{"compound": "an O vacancy with added H near the interface of amorphous SiO2 on amorphous InGaZnO4 (model 2)", "system": "3.4 Å into the amorphous InGaZnO4 from interface 2", "method": "r2SCAN meta-GGA", "remark": "one site in one model; includes a wider rearrangement of the stack; a lower structure may be missing; the passivant doesn't stay bonded at the defect; binding against interstitial H probably comes from the glass's unlike sites, not an attraction; its depth differs with its charge; not checked against measurements", "binding energy (positive if bound) relative to interstitial H 5.0 Å into the amorphous InGaZnO4, Fermi level at mid-gap of amorphous InGaZnO4 [eV]": 0.35}